Computed values

Compound  Functional  Shortest Zr-Zr distance [Å]
(10-11)[1-210] symmetric tilt grain boundary of hcp Zr  r2SCAN  3.00